Simulation summary

At the DFT-r2SCAN level, β-Ga2O3 (C2/m) with Mo on 8.33% of the Ga sites (3.2×10²¹ cm⁻³) (periodic array of neutral dopants, site beside 6 O, at the undoped r2SCAN lattice, no spin-orbit coupling) (remark: not checked against measurements) shows a calculated mean energy of the majority-spin Mo d level in the gap (above the valence band edge) of 2.61 eV, a calculated bottom of the majority-spin Mo d level in the gap (above the valence band edge) of 2.23 eV, a calculated top of the majority-spin Mo d level in the gap (above the valence band edge) of 2.84 eV, a filling of the majority-spin Mo d level in the gap of 100 % and a share on Mo of the majority-spin Mo d level in the gap of 80 %.